When CaNi4O6 (Cmcm) is calculated with DFT-r2SCAN, the crystal density is 5.76 g/cm^3, the E_compound − E_competing phases is 44 meV/atom, the cohesive energy per atom is 4.92 eV per atom and the D(EF) is 0.27 per eV per atom. We ran DFT-HSE06 on V3O7(OH) (P21/m) and found that its calculated electronic band gap is 3.38 eV. When LiPbF5 (C2/c) is calculated with DFT-r2SCAN, the cell volume per atom is 15.2 Å3/atom. We ran DFT-r2SCAN on a (01-12) slab of Rh2Pb3 (R-3c) and found that its work function φ is 3.98 eV. When Th3Ni2B2C3 (I4/mmm) is calculated with DFT-r2SCAN, the formation energy from the elements is -0.54 eV per atom. When Ba9Y2Si6O24 (R-3) is calculated with r2SCAN+rVV10, the shear modulus is 50 GPa and the Young's modulus is 125 GPa. When Al2VO5 (Cmcm) is calculated with G0W0 from HSE06, the minimum spin-conserving direct band gap (HSE06+G0W0) is 2.85 eV, the CBM exchange splitting (G0W0, HSE06 starting point) is 0.67 eV, the HSE06+G0W0 band gap is 2.83 eV and the valence band edge spin splitting (HSE06+G0W0) is 1.83 eV. We ran DFT-r2SCAN on Nb2SiC (P63/mmc) and found that its total magnetic moment per atom is 0.00 μB/atom.